Q: What does B2GP-PLYP-D3(BJ)//ωB97X-D3(BJ) give for gaseous Rh(OH)3 (name: trihydroxorhodium)?
A: The electronic energy of the triplet relative to the singlet is 0.60 eV.